Simulation summary

| formula | method | remark | log10 of the forward rate constant in s⁻¹ at 200 °C | log10 of the forward rate constant in s⁻¹ at 300 °C | log10 of the forward rate constant in s⁻¹ at 400 °C | base-10 logarithm of the per-site reverse rate constant in s⁻¹ at 300 °C and unit coverages |
|---|---|---|---|---|---|---|
| BCl* dissociation to B* and Cl* on the Ru(0001) surface | harmonic transition-state theory on RPBE//rev-vdW-DF2 | - | 2.8 | 4.5 | 5.6 | 5.1 |
| scission of surface-bound CH3C(C)(CH3)NH2 into surface-bound CH3C(C)CH3 and NH2 on Mo(110) | harmonic transition-state theory on rev-vdW-DF2 | this method missed its lab check on barriers | 7.4 | 8.4 | 9.2 | 1.1 |